HSE06 run on CuKS (Pnma, #62), (001) surface, 6.2 Å film finished: ⟨d_NN⟩ = 2.513 Å, height difference between the highest and lowest nuclei in the film = 3.968 Å, smallest interatomic separation = 2.159 Å
r²SCAN+rVV10 run on Sb₃Se₄ (R3̄m, #166), 2D sheet, 1 layer (remark: doubtful: it includes the strain energy of another functional's geometry) finished: enthalpy of formation = -0.14 eV atom⁻¹
PBEsol run on AlHg₂KS₄ (I222, #23), (100) surface, 12.8 Å film finished: γ_surf = 0.46 J m⁻²
PBEsol run on NaBaAgSnSe4 (I-4) finished: theoretical direct band gap = 1.029 eV